DFT results

amorphous InGaZnO4 (cooled at 3 K/ps), In atom (bonded to 5 O; to 6 O without the defect; 2.51 Å from the defect) at interstitial H (charge -1; as a hydroxyl; nearest metals Ga at 2.2 Å, In at 2.5 Å, Zn at 2.6 Å, Ga at 2.7 Å and Ga at 2.8 Å) by HSE06 on r²SCAN geometries (remark: such values missed their lab check, which had only other elements; a learned potential made the glass; it may ionize in a larger cell; metals trap two of the electrons, and in HSE06 such forms are almost never as stable as charge +1; includes a lasting rearrangement of the glass) -> ¹¹⁵In quadrupolar coupling constant C_Q 259 MHz